formula, symmetry, system, theory, remark, result
HfTi2Fe3Al6, Imm2, on the lattice of HfTi2Ru3Al6, PET-OMat-S (machine-learned potential), -, lowest zone-center optical phonon frequency (negative if imaginary) 75.93 cm⁻¹
Cu3Ir4Ge2, P-3m1, -, MS-PBEl, -, N(E) within ~0.2 eV of E_F 0.524 states/eV per atom
MgYPdAg, F-43m, -, r2SCAN, -, volume per atom 20.0 Å³ per atom
LaCuN, P42/mmc, -, rSCAN, -, N(E) within ~0.2 eV of E_F 0.640 states/eV per atom
Ta2RuAl3, P63/mmc, -, PBEsol, without LO-TO splitting, highest-frequency Γ mode without LO–TO splitting 543 cm⁻¹
HfZr3O, Pm-3m, -, PBEsol, -, lowest zone-center optical phonon frequency (negative if imaginary) 140.2 cm⁻¹; electron-phonon coupling strength λ 0.410; electron mean free path at 300 K 5.546 nm
Mg4IrNiIn2, P-6m2, -, PBEsol, -, formation energy -0.22 eV atom⁻¹
Zr4Fe2Pd2Bi3Sb, C2, -, HSE06, -, calculated direct band gap 1.329 eV